First-principles data

| Formula | Space group | Case | Theory | Remark | Result |
|---|---|---|---|---|---|
| hafnon (HfO4Si) | - | Si vacancy defect, charge 0, spin 1, about C1 symmetry, nucleus: O with 1 Si at 1.63 Å and 2 Hf at 2.15 to 2.23 Å, 3.28 Å from the atom with the most spin | PBEsol on HSE06 geometries | a lower, rearranged state exists; the state is in doubt | ¹⁷O isotropic hyperfine coupling constant -1.55 MHz; ¹⁷O axial hyperfine parameter b with A∥ = a + 2b -1.78 MHz; Voronoi spin population of the atom 0.020 electrons |
| (0001) surface of fluorinated α-Al2O3, 15.3 F atoms/nm² | - | ligand transfer F* + SiHCl(CH3)2 → Cl* + SiHF(CH3)2, which hands Cl to a top Al atom (originally bonded to 3 O and 3 F), 1.37 nm² supercell | RPBE//r2SCAN+rVV10 | not checked against measurements; a surface atom is also pulled from its site | final-state energy before desorption, relative to the separated reactants 1.51 eV |
| an isolated pair of neutral Ar and Ti atoms | - | lowest electronic state found, relative to the separate atoms | scalar-relativistic PBE0 | not checked against measurements | interaction energy at a separation of 1.1 Å 57.60 eV; interaction energy at a separation of 1.2 Å 39.55 eV; interaction energy at a separation of 1.3 Å 27.38 eV; interaction energy at a separation of 1.4 Å 18.96 eV; interaction energy at a separation of 1.5 Å 13.06 eV; interaction energy at a separation of 1.6 Å 8.938 eV |
| oxygen vacancy in 1:3:2 amorphous In-Ga-Zn oxide (In:Ga:Zn cation ratio) | - | averaged over samples | HSE06 (relaxed in HSE06) + transition-state theory with r2SCAN prefactors | a learned potential made the glass; not checked against measurements | log10 of the defect diffusion coefficient in cm²/s for charge state +2 at 100 °C -22.8; log10 of the defect diffusion coefficient in cm²/s for charge state +2 at 200 °C -18.2; log10 of the defect diffusion coefficient in cm²/s for charge state +2 at 300 °C -15.3; log10 of the defect diffusion coefficient in cm²/s for charge state +2 at 400 °C -13.2 |
| bixbyite In2O3 | Ia-3 | B interstitial defect, charge state +3, free-carrier scattering neglected, defect concentration 1 × 10²⁰ cm⁻³ | HSE06 (partly with r2SCAN force constants) + T-matrix and Boltzmann transport | the same calculation in r2SCAN missed its lab check on dopants that give free carriers; the defect's scattering is probably a little low | average phonon-defect relaxation rate 1/τ at 0.5 THz, force-constant change only 0.18 ns⁻¹; average phonon-defect relaxation rate 1/τ at 1 THz, force-constant change only 3.2 ns⁻¹; average phonon-defect relaxation rate 1/τ at 1.5 THz, force-constant change only 19 ns⁻¹; average phonon-defect relaxation rate 1/τ at 2 THz, force-constant change only 63 ns⁻¹; average phonon-defect relaxation rate 1/τ at 3 THz, force-constant change only 150 ns⁻¹; average phonon-defect relaxation rate 1/τ at 4 THz, force-constant change only 130 ns⁻¹ |
| substitutional Te on the Se site in freestanding 1T-ZrSe2 monolayer | - | - | dielectric-dependent range-separated hybrid r2SCAN | no stable state was found at the charge between them; a charge is only barely stable; such values missed their lab check | ε(2+/0) − Ev 0.05 eV; Ec − ε(2+/0) 1.77 eV; vacuum-aligned ε(+2/0) -6.45 eV |
| elementary step N2_ads → 2 N_ads at the Al-terminated Al3Ta(110) surface | - | - | RPBE//rev-vdW-DF2 | - | apparent activation energy relative to the gas-phase reactant 0.91 eV |
| zinc-blende GaP | F-43m | interstitial H, charge 0, spin 1/2, about C3v symmetry, nucleus: H with 1 P at 1.50 Å, part of the defect, 4.13 Å from the atom with the most spin | DD-PBE0 on HSE06 geometries | this charge is never the stable one | ¹H isotropic hyperfine coupling constant 381 MHz; axial component b of the ¹H hyperfine tensor (with A∥ = a + 2b) 0.89 MHz; Voronoi spin population of the atom 0.191 electrons |
| NZr | Fm-3m | Ru diffusion by exchange with a vacancy, substitutional on the Zr site, paired with V_Zr | r²SCAN | - | ruthenium Bader net charge in the minimum-energy state 0.82 e; local magnetic moment on Ru in the most stable configuration 0.0 Bohr magnetons; ground-state relaxation volume -7.2 Å3; minimum Ru-N distance in the ground state 2.20 angstrom |
| non-polar orthorhombic (Pbcn) Hf0.5Zr0.5O2 with Be on 3.12% of the cation sites and compensating vacancies on 1.56% of the O sites | - | stress-free, one quasi-random Zr16Hf15BeO63 cell | HSE06 on r2SCAN+rVV10 geometries | not checked against measurements | total energy relative to the ferroelectric orthorhombic phase (Pca21) 30.5 meV per formula unit |
| Co_Al at the (112)[1-10] symmetric tilt grain boundary in θ-CuAl2 | - | 0.83 nm² per solute atom | r²SCAN | not checked against measurements; a lower, rearranged form isn't counted; the fracture surfaces are metastable | Rice-Wang embrittlement energy per solute atom, signed negative for embrittlers and positive for cohesion enhancers, solute at its lowest-energy site on either fracture surface -0.03 eV; work of separation with solute minus that without, per area (solute at the most stable site of either fracture surface) -0.01 J m⁻²; ΔE_seg,surf vs substitutional site in bulk CuAl2, most stable site on either fracture surface, negative if bound -1.10 eV |
| NTa | P-6m2 | Si diffusion by exchange with a vacancy, substitutional on the Ta site, paired with V_Ta | r²SCAN | not checked against measurements; a structure wasn't relaxed in its final electronic state | solute–vacancy binding energy (positive = attractive) 1.22 eV |
| Pca2_1 ZrO2 (011) slab in vacuum (8 cation layers) | - | polar axis [001], H2O-covered surfaces (1 H2O/38 Å² each) | r2SCAN on r2SCAN+rVV10 geometries | not checked against measurements | bulk energy difference ΔE, parent phase minus monoclinic (P21/c) phase 50.0 meV per cation |
| diamond cubic Si | - | substitutional C atom paired with a substitutional S atom, q = 0, C3v | PBEsol at r2SCAN's lattice | - | average C–Si bond length (3 bonds of the defect C, 64-site supercell, single k-point) 1.875 angstrom; average S–Si bond length (3 bonds of the defect S, 64-site supercell, single k-point) 2.320 angstrom |
| bare CoSi2(111) slab whose topmost trilayer is Si–Co–Si | - | N atom (bonded to 2 C and Sn, and to Si of the surface; N-C 1.48 to 1.49 Å, N-Sn 2.33 Å, N-surface Si 1.94 Å) of intact adsorbed Sn(NMe2)4, adsorption density 0.91 nm⁻² | PBEsol ΔSCF on r2SCAN+rVV10 geometries | its lab check passed, but had no case like this; partly dissociated, with a bond stretched by over 18%; at best metastable, as a reacted form is lower | N 1s core-level binding energy relative to EF (calibrated against one experimental peak) 399.33 eV |
| an extra Sb atom in fluorosilicate glass (SiOF) with 7% F | - | charge 0, mean over cells' lowest sites | DD-PBE0 on r2SCAN geometries | not checked against measurements; the glass is a bond-switching model | solution energy (atomic Sb reference) 0.40 eV |